dried a-SiO2 with strained, exposed Si atoms and 1.4 free OH groups per nm², In atom (in C2H6In; bonded to 2 C, and to O of the surface) of reacted InMe3 (split into C2H6In (on O) and CH3 (on Si)), θ = 0.69 nm⁻²
functional: r2SCAN+rVV10
remark: one small patch, and a learned potential made the glass; the surface is metastable, as it has a lower form; other products may be lower
shortest bond length In-C: 2.13 Å
longest bond length In-C: 2.14 Å
bond length In-O (to the surface): 2.04 Å
height above the adsorbate-free surface's top heavy atom: 0.8 Å

hydroxylated wurtzite ZnO(0001) surface with 5.6 OH per nm² in bridge sites, In atom (in C2H6In; bonded to 2 C, and to 2 O of the surface) of reacted InMe3 (split into C2H6In (on O) and CH3 (on Zn)), θ = 0.92 nm⁻²
functional: r2SCAN+rVV10
remark: the slab has an unscreened polarization field; other products may be lower
shortest bond length In-C: 2.16 Å
longest bond length In-C: 2.17 Å
bond length In-O (to the surface): 2.15 Å
height above the adsorbate-free surface's top heavy atom: 2.1 Å